With transition-state theory on rev-vdW-DF2//r2SCAN+rVV10 (no better than guessing on published processes), we obtain for the initial uptake of RuO4 after the inhibitor benzotriazole (100 Pa; a full layer wherever it stays) on TiN(100) (bare) versus OH-terminated a-SiO2 at 4.1 per nm² (at 10 Pa precursor) (remark: this method missed its lab check on sticking probabilities; first steps on ideal surfaces, not a film's selectivity; one patch of a glass that a learned potential made; the limits are for a further step that takes 1 s or no time; the slab has a lower form; this approach missed its lab check on selectivity; uptake on SiO2 may be too low; uptake on TiN(100) is rough) a lower bound of log10 of the TiN(100)-to-SiO2 uptake-rate ratio at 150 °C of 0.2, a lower bound of log10 of the TiN(100)-to-SiO2 uptake-rate ratio at 250 °C of -0.2, a lower bound of log10 of the TiN(100)-to-SiO2 uptake-rate ratio at 350 °C of -2.0, an upper limit of log10 of the uptake rate on TiN(100) over that on SiO2 at 150 °C of 3.1, an upper limit of log10 of the uptake rate on TiN(100) over that on SiO2 at 250 °C of 4.6 and an upper limit of log10 of the uptake rate on TiN(100) over that on SiO2 at 350 °C of 5.8.